First-principles data

According to r2SCAN meta-GGA, Ag₄GaSc₅ [P4/mmm, No. 123] has a nearest-neighbour Sc–Ga distance of 2.91 Å and a nearest-neighbour Sc–Ag distance of 2.94 Å.
According to r2SCAN meta-GGA, ordered Hf₀.₅Ti₀.₅FeCoAl [P4̄m2, No. 115] has an energy above the hull (EAH) of 56 meV/atom, a cohesive energy Ec of 5.04 eV atom⁻¹, a mass density of 8.38 g/cc and a SOC-corrected formation energy of -0.414 eV atom⁻¹.
At the r2SCAN meta-GGA level, Au₆Ba₂La [P6/mmm, No. 191] shows an optical reflectivity R at 450 nm of 33 %, an optical reflectivity R at 550 nm of 43 %, an optical reflectivity R at 633 nm of 49 % and an optical reflectivity R at 650 nm of 51 %.
At the r2SCAN meta-GGA level, AuSnY [P6₃mc, No. 186] shows a plasma energy ħω_p of 1.54 eV, an rms Fermi velocity ⟨v_F²⟩^(1/2) of 4.14 ×10⁵ m/s, a λ × ρ0 of 116 ×10⁻¹⁶ Ω m², a lowest plasma frequency ωp of 1.01 eV, an ωp,max of 1.75 eV and a resistivity–mean free path product along the best axis of 97.2 ×10⁻¹⁶ Ω m².